Calculated properties

With LDA, we obtain for calcium molybdenum oxide in No. 88 a lattice parameter along the a axis of 5.135 Å and a unit cell dimension c of 11.06 Å. As measured, it has a = 5.226, c = 11.43 Å (scheelite, 298 K, X-ray diffraction).

Calculations on the (110) facet of NbTiSi4 in No. 22 (4.1 Å slab) with PBE yield a work function of 4.15 eV.

With MACE-MPA-0 (machine-learned potential), we obtain for Mo at the Ta position in NbTaTiC3 in No. 156 (site fraction 1/4) an energy of substitution of 1.31 eV.

Calculations on the (010) facet of GeSiN2O in No. 8 (4.5 Å slab) with r²SCAN (remark: doubtful: it includes the strain energy of another functional's geometry) yield a surface formation energy of 2.25 J/m².

Calculations on a sheet of SnVS4 in No. 10 (2 monolayers) with LDA yield a work function of 6.06 eV.

Calculations on the (100) facet of ordered Ga0.8Al0.2P in No. 44 (5.8 Å slab) with PBE yield a valence band maximum below the vacuum level of 5.49 eV.

With r²SCAN, we obtain for Si at the Ga position (site 1 of 2) in ordered Al0.5In0.5GaO3 in No. 146 (site fraction 1/8) a lattice parameter along the a axis of 5.076 Å, a unit cell dimension c of 13.57 Å, an average bond length at the dopant site (6 nearest neighbors) of 1.852 Å and a relative change in volume per atom of 0.159 %.

With MACE-MPA-0 (machine-learned potential), we obtain for C at the N position (site 1 of 2) in β-trisilicon tetranitride in No. 176 (site fraction 1/16) an energy of substitution of 2.80 eV.

With PBEsol, we obtain for the (001) surface of KSbS2 in C2/c (11.7 Å film) a surface formation energy of 0.19 J/m².

With PBE, we obtain for the (11-20) facet of ZnSiPAs in No. 160 (3.9 Å slab) a surface formation energy of 0.39 J/m².

Calculations on a neutral Si vacancy (site 3 of 5) in Pt5PdGeSi5 in No. 99 (48 atoms per supercell, pure elements as reference) with PBEsol yield an energy of formation of 0.87 eV.

With PET-OMat-S (machine-learned potential), we obtain for Ir at the Co position in Ga3CuCo in No. 156 (site fraction 1/6) an energy of substitution of -0.38 eV.

With SCAN, we obtain for the (010) facet of ordered Ga0.75Al0.25As in No. 8 (6.1 Å slab) a calculated direct band gap of 1.119 eV. Experiment gives Ga0.75Al0.25As (alloy, F-43m) a band gap of 1.81 eV (film, 300 K, direct, reflectivity).

Calculations on a neutral Ti self-interstitial in 6H-barium titanium oxide (30-atom host supercell) with PBE (remark: doubtful: the moment doesn't fit the electron count, so bands are partly filled on this k-mesh) yield a total magnetic moment per cell of 1.383 μ_B and a largest single-site spin moment (m_max) of 0.955 μ_B.

With HSE06@PBE, we obtain for a neutral Se vacancy (site 5 of 7) in ordered W0.5Mo0.5Se1.75Te0.25 in No. 156 (36-atom host supercell) a calculated largest Eg near the Fermi energy of 1.171 eV and a calculated gap between the highest occupied and lowest unoccupied levels of 1.171 eV.

Calculations on a neutral Te self-interstitial in ordered WSe1.75Te0.25 in No. 156 (36 atoms per supercell, pure elements as reference) with PET-OMat-S+D3(BJ) (machine-learned potential) yield an energy of formation of 2.92 eV.

With PBE, we obtain for a neutral In self-interstitial in wolframite indium orthotantalate (24-atom host supercell) a greatest distance moved by any host atom of 0.612 Å.

Calculations on ordered Mg0.5Zn0.5In2O4 in No. 216 with LDA yield an average ε∞ of 4.347, a polarization-averaged long-wavelength refractive index of 2.085 and a signed birefringence (nε − nω) of 0.000.

With PBEsol, we obtain for the (010) facet of NiCoGeSi in No. 26 (5.8 Å slab) a work function of 4.37 eV.

With revTPSS, we obtain for the (11-20) surface of ZrBeSi in P63/mmc (7.4 Å film) (remark: doubtful: it includes the strain energy of another functional's geometry) a surface formation energy of 2.54 J/m².

With PW91, we obtain for a (001) film of iron monoboride (thickness t ≈ 7 Å) a DOS near EF (about ±0.2 eV) of 0.812 states/eV per atom, a spin polarisation in the vicinity of the Fermi level of -54.90 % and a largest single-site spin moment (m_max) of 1.722 μ_B.

With PET-MAD-S 1.6 (machine-learned potential), we obtain for the (100) facet of GaInTe5 in No. 82 (15.9 Å slab) a surface formation energy of 0.20 J/m².

Calculations on rubidium auride in No. 221 with r²SCAN yield a lattice parameter along the a axis of 4.101 Å, a calculated density of 6.802 g/cc, a mean distance to the closest neighbouring atom of 3.551 Å and an average distance from Rb to its 8 nearest neighbors of 3.551 Å. In experiments on RbAu (Pm-3m), a = 4.105 Å (CsCl type) and the density is 6.78 g/cm³ (CsCl type).

Calculations on Bi4O4TeSe in Cmmm with PBE+D3 yield a highest zone-center phonon frequency of the computed cell of 450.0 cm⁻¹ and a Bi2O2Se–Bi2O2Te mixing energy (I4/mmm endmembers as reference) of 6.294 meV per atom.

With PBE, we obtain for Zn at the Al position (4-fold site) in VAlC2 in No. 156 (ε_biaxial = +2%, strain plane (0001) in the ordered-cell basis, Zn doping level 25%) a DOS near EF (about ±0.4 eV) of 0.372 states/eV per atom.

With PBE+D3(BJ), we obtain for ordered SnS1.25Te0.75 in No. 6 a calculated E_gap of 0.00 eV.

Calculations on NbVS4 in No. 65 with RPBE yield a calculated E_gap of 0.00 eV.

With PBE, we obtain for the (110) facet of Al2Cu2AgNi in No. 99 (4.3 Å slab) a work function of 4.63 eV.

Calculations on Ni2Pt2CoMn3 in No. 12 with SevenNet-0 (machine-learned potential) (remark: doubtful: it relaxed to a cell whose proportions differ from the given one's by over 8%) yield a VRH shear modulus G of 55.82 GPa, a VRH Young's modulus of 147.8 GPa, a highest zone-center phonon frequency of the computed cell of 268.4 cm⁻¹ and a Co2PtNi–Mn2PtNi mixing energy (Cmmm endmembers as reference) of 27.26 meV per atom.

Calculations on the (110) facet of Heusler SnMnNi2 (6.4 Å slab) with PBE yield a net spin moment of 1.13 μB/atom.

With PET-OMat-S (machine-learned potential), we obtain for the (110) surface of NaYAgIn in P4mm (7.7 Å film) a surface formation energy of 0.60 J/m².

Calculations on the (10-10) surface of ZnNiTe2 in P-3m1 (11.0 Å film) with PBE yield a work function of 4.72 eV.